Crystal & Symmetry & Method & Remark & Excess enthalpy over a mechanical mixture of Cmc21 Al₄CO₄ and Cmc21 Ga₄CO₄ [meV/atom] \\
\hline
ordered Al₁.₅Ga₂.₅CO₄ & P1 & HSE06 hybrid DFT & doubtful: it includes the strain energy of another functional's geometry & -3.594 \\
AlGa₃CO₄ & Cc & HISS & doubtful: it includes the strain energy of another functional's geometry & 3.252 \\